crystal  space group  system  functional  relative DMFT spectral weight of the magnetic ions at the poorer gap edge (taken as 0 for no gap or a gap set by a wide band) [%]
orthorhombic Ca₃Ni₂O₇  Cmc2₁, No. 36  double counting: following, kelvin: 600  r²SCAN+DMFT at 600 K  0.00
AlB2-type MnB₂  -  double counting: fixed, kelvin: 600  r²SCAN+DMFT at 600 K with a fixed double counting  0.00
orthorhombic TaMn₂B₄  Immm, No. 71  double counting: fixed, kelvin: 600  r²SCAN+DMFT at 600 K with a fixed double counting  0.00
hexagonal Nb₂Co₃Ga  P6₃/mmc, No. 194  double counting: fixed, kelvin: 600  r²SCAN+DMFT at 600 K with a fixed double counting  0.00